{"compound": "alpha-quartz SiO2", "space_group": "P3221", "system": "nearest-neighbor N_{O}–Na_{i} pair, charge +1, spin 1/2, about C1 symmetry, nucleus: Na with 5 O at 2.16 to 2.53 Å and 1 N at 2.43 Å, part of the defect, 2.43 Å from the atom with the most spin", "method": "PBEsol on HSE06 geometries", "²³Na quadrupolar coupling constant CQ [MHz]": -4.57, "net spin within the atom's Voronoi cell [electrons]": -0.001}